{"formula": "TaAgCu4", "sg": "F-43m", "xc": "PBEsol", "volume [Å3/atom]": 13.0}